We ran r2SCAN meta-GGA on PdAg2F4 (P21/c, monoclinic) and found that its mean Bader basin volume (Ag) is 17.6 Å³, its mean Bader basin volume (Pd) is 15.3 Å³ and its mean Bader basin volume (F) is 12.4 Å³.

When Ac2MgFeO6 (C2/m) is calculated with HSE06 hybrid DFT, the computed least direct gap is 1.76 eV and the computed band gap with spin-orbit coupling is 1.51 eV.

When Rh3Li (Imm2, orthorhombic) is calculated with r2SCAN meta-GGA, the states at the Fermi level per eV per atom of its element (Rh 4d) is 0.98.

When Ca4LuO(BO3)3 (Cm) is calculated with HSE06 hybrid DFT, the computed least direct gap is 6.24 eV and the computed band gap with spin-orbit coupling is 6.24 eV.

We ran HSE06 hybrid DFT on VKOF4 (P21/c, monoclinic) and found that its computed least direct gap is 5.44 eV and its computed band gap with spin-orbit coupling is 5.44 eV.

We ran r2SCAN meta-GGA on HgKF4 (I4/mcm, tetragonal) and found that its sizes of spin moments (with spin-orbit coupling, Hg) is 0.33 μB and its sizes of spin moments (with spin-orbit coupling, F) is 0.16 μB.

We ran r2SCAN meta-GGA on TcTiLi4O6 (C2, monoclinic) and found that its energy above hull is 18 meV/atom, its cohesive energy is 5.28 eV/atom and its density is 4.15 g/cm³.

We ran r2SCAN meta-GGA on Y4Pt3Au (Pmm2) and found that its absorption of a small sphere in water (400 to 700 nm) is 20 μm²/μm³ and its absorption of a small sphere in water (700 to 1350 nm) is 7.0 μm²/μm³.

When SnInSr2 (P4/mmm, tetragonal) is calculated with r2SCAN meta-GGA, the electrons per atom (filled shells, In 5s) is 1.7, the band centre from the Fermi level (filled shells, In 5s) is -5.31 eV, the electrons per atom (filled shells, In 5p) is 2.5, the band centre from the Fermi level (filled shells, In 5p) is -1.43 eV, the electrons per atom (filled shells, Sn 5s) is 1.7 and the band centre from the Fermi level (filled shells, Sn 5s) is -7.06 eV.

When Ti3LiCs2F12 (R-3m, rhombohedral) is calculated with r²SCAN+U, the effective density of valence states at 300 K is 5.2e+20 per cm³ and the distance to the next valence band of its spin is 0.19 eV.

When Ni4MgLa2Sb3 (P-4m2, tetragonal) is calculated with r2SCAN meta-GGA, the nearest neighbours (Ni–Sb) is 2.50 Å, the nearest neighbours (Mg–Ni) is 2.57 Å and the nearest neighbours (La–Ni) is 3.29 Å.

When InNi6Y12 (Im-3, cubic) is calculated with r2SCAN meta-GGA, the site moments (Y) is 0.03 μB and the site moments (Ni) is 0.09 μB.

We ran r2SCAN meta-GGA on AlGa5Zn (P4/mmm, tetragonal) and found that its mean Bader charge (Zn) is 0.05 e, its mean Bader charge (Ga) is -0.15 e and its mean Bader charge (Al) is 0.69 e.

When AuPd2Ba5 (I4/mcm, tetragonal) is calculated with r2SCAN meta-GGA (remark: metallic, and in good metals electrons carry most of the heat), the bulk over shear modulus is 3.07, the longitudinal sound speed is 2.35 km/s, the transverse sound speed is 1.12 km/s, the mean sound speed is 1.26 km/s, the Debye temperature is 113 K and the minimum lattice thermal conductivity is 0.23 W/(m K).

We ran r2SCAN meta-GGA on GaCrIr2 (I4/mmm, tetragonal) and found that its states at Fermi level with spin-orbit coupling is 0.29 per eV per atom.

When LaCu3Au2 (P6/mmm) is calculated with r2SCAN meta-GGA, the shear modulus is 34.9 GPa, the Young's modulus is 95.2 GPa, the Poisson ratio is 0.36, the density is 11.2 g/cm³, the hydrostatic bulk modulus is 116 GPa and the universal anisotropy index is 0.10.